Cs2Tb2NpSe6 in C2/m, No. 12 | r²SCAN+rVV10 (remark: 4f levels left out) | calculated band gap: 1.4 eV
Mn3Cr3O8 in C2/m, No. 12 | hybrid DFT (HSE06) | calculated band gap: 2.5 eV
PdTiSe2 in C2/m, No. 12 | hybrid DFT (HSE06) | calculated band gap: 1.1 eV
Fr3KTe2O8 in P-3m1 | hybrid DFT (HSE06) | calculated band gap: 4.7 eV
BaAgNiF6 in C2, No. 5 | hybrid DFT (HSE06) | calculated band gap: 2.4 eV
LaNpN3 in Pnma, No. 62 | hybrid DFT (HSE06) | calculated band gap: 2.1 eV
C2H7N7O3 in Fdd2, No. 43 | hybrid DFT (HSE06) | calculated band gap: 5.0 eV
Sr2Ti6O13 in C2/m | hybrid DFT (HSE06) | calculated band gap: 1.4 eV
BaLaSi4N7 in P63mc | hybrid DFT (HSE06) | calculated band gap: 3.7 eV
Fe2Pt5Ge in Pbam, No. 55 | hybrid DFT (HSE06) | calculated band gap: 0.0 eV
Bi3BO6 in Pnma, No. 62 | hybrid DFT (HSE06) | calculated band gap: 3.2 eV
Ga4GeS4 in Pa-3, No. 205 | DFT (r2SCAN) | calculated band gap: 2.4 eV
ordered Sr0.75Ca0.25Br2 in R-3m, No. 166 | hybrid DFT (HSE06) | calculated band gap: 5.5 eV
Bi2AlSe2BrCl4 in P-1 | hybrid DFT (HSE06) | calculated band gap: 1.8 eV
MgZn2S3 in Cmc2_1, No. 36 | hybrid DFT (HSE06) | calculated band gap: 3.8 eV
Sc3MgN in Pm-3m, No. 221 | DFT (r2SCAN) | calculated band gap: 0.0 eV
Y12Al7Ge in I4/mcm, No. 140 | DFT (r2SCAN) | calculated band gap: 0.0 eV
La2Pt4SbAs3 in P-4m2, No. 115 | hybrid DFT (HSE06) | calculated band gap: 0.0 eV
MgHfNiZn in F-43m, No. 216 | DFT (r2SCAN) | calculated band gap: 0.0 eV
La3IrAl3Si2 in P-62m, No. 189 | DFT (r2SCAN) | calculated band gap: 0.0 eV
C9H6FeO8 in P-1, No. 2 | hybrid DFT (HSE06) | calculated band gap: 3.7 eV
Bi2NiPtO8 in P2/m, No. 10 | hybrid DFT (HSE06) | calculated band gap: 0.9 eV
LiCaNp2O8 in C2/m, No. 12 | hybrid DFT (HSE06) | calculated band gap: 2.3 eV
K4CdPd3O8 in C2/m | DFT (r2SCAN) | calculated band gap: 0.8 eV
CmZnAsO in P4/nmm, No. 129 | hybrid DFT (HSE06) | calculated band gap: 1.6 eV
Ca3CoRhO6 in C2/c, No. 15 | hybrid DFT (HSE06) | calculated band gap: 1.5 eV
CsLiTl2Br8 in R32 | hybrid DFT (HSE06) | calculated band gap: 2.8 eV
Ga2Se2S in Cc, No. 9 | hybrid DFT (HSE06) | calculated band gap: 2.1 eV
Ag3Ga3SiSe8 in P-4, No. 81 | r²SCAN+rVV10 | calculated band gap: 1.5 eV
ZnMn2F6 in P4_2/mnm, No. 136 | hybrid DFT (HSE06) | calculated band gap: 4.6 eV
MgHg2CdS4 in I-42m, No. 121 | GW (G0W0 from r²SCAN) | calculated band gap: 1.9 eV
BaLuF5 in C2/c, No. 15 | hybrid DFT (HSE06) | calculated band gap: 9.5 eV